Calculations on (Ca, Hf) co-doped layered hexagonal AlN with 16.7% Ca and 16.7% Hf on the cation sites, layers held flat (clamped to the wurtzite phase's (0001) plane at +1% biaxial strain, one quasi-random Al32Ca8Hf8N48 cell) with r²SCAN+rVV10 yield an effective coordination number of N of 3.4 and a mean bond length of N of 1.927 Å. With r²SCAN+rVV10, we obtain for layered hexagonal (held flat) GaN with Zn on 16.7% of the cation sites and Si on 16.7% of the cation sites (clamped to the wurtzite phase's (0001) plane at 0% biaxial strain, one quasi-random Ga32Zn8Si8N48 cell) an effective coordination number of N of 3.2 and a mean bond length of N of 1.834 Å. Calculations on zinc blende AlN with Sr on 4.17% of the cation sites and Si on 4.17% of the cation sites (stress-free, one quasi-random Al44Sr2Si2N48 cell) with r²SCAN+rVV10 yield an effective coordination number of N of 3.8 and a mean bond length of N of 1.889 Å. With r²SCAN+rVV10, we obtain for rs-AlN with 12.5 cation% Li and 12.5 cation% V (stress-free, one quasi-random Al36Li6V6N48 cell) an effective coordination number of N of 5.6 and a mean bond length of N of 2.012 Å. Calculations on the planar-constrained layered hexagonal phase of Al0.67Sc0.33N with 4.17% of the cations replaced by Zn and 4.17% of the anions by O (stress-free, one quasi-random Al30Sc16Zn2N46O2 cell) with r²SCAN+rVV10 yield an effective coordination number of N of 4.5, a mean bond length of N of 2.011 Å, an effective coordination number of O of 4.4 and a mean bond length of O of 2.091 Å. With r²SCAN+rVV10, we obtain for (Mg, Hf) co-doped layered hexagonal AlN with 16.7% Mg and 16.7% Hf on the cation sites, layers held flat (clamped to the wurtzite phase's (0001) plane at +2% biaxial strain, one quasi-random Al32Mg8Hf8N48 cell) an effective coordination number of N of 4.0 and a mean bond length of N of 1.941 Å.